Computed values

According to r²SCAN molecular dynamics, the recoil ejection of O from the surface of bare monoclinic HfO2(-111) (kick along the outward normal to the O atom, which has 4 O-Hf bonds to the surface and lies 1.94 Å below the highest atom, 1.31 nm² cell at 0 K) (remark: not checked against measurements) has an outward kinetic energy left to the O once it has escaped (estimated after a recoil of 13.7 eV) of 0.62 eV.

At the r²SCAN molecular dynamics level, the recoil ejection of O from the surface of fluorinated MgO(111), with 13.1 bridging F per nm² (momentum imparted along the outward normal to O lying 2.18 Å below the uppermost atom and held to the surface by 6 O-Mg bonds, 0.91 nm² surface cell at 0 K) (remark: not checked against measurements) shows an outward kinetic energy left to the O once it has escaped (estimated after a recoil of 22.9 eV) of 1.96 eV.